DFT results

## the reaction CHCHCH* → CHCHC* + H* on Hf/N-terminated HfN(100)
optB88-vdW//rev-vdW-DF2 results
remark: not checked against measurements; the program warned about an electronic state
reaction energy at infinite separation of the adsorbed species: 0.69 eV